{"compound": "TiN", "space_group": "Fm-3m", "system": "open step along [11-2] on the N-ended (111) surface, unreconstructed, one layer high, from the vicinal (7 11 9) surface with terraces 13.4 Å wide, lowest-energy edge termination in PBEsol at midway chemical potentials, whose least coordinated atom is N with 3 neighbours, with 1 fewer N atom per period than the crystal and its terraces would have", "method": "r2SCAN+rVV10 on rescaled PBEsol geometries", "remark": "this method missed its lab check; a single point with large forces left, so relaxing it would change the energy; the unreconstructed terrace may be unstable against steps", "step energy per repeat unit at the midpoint of the pure-element chemical potential limits [meV]": -1298, "E_step per unit length (μ midway between the pure-element limits) [meV/Å]": -250.3, "formation energy per step period at the chemical potential of elemental titanium [meV]": -3344, "formation energy per step period at the chemical potential of elemental nitrogen [meV]": 747}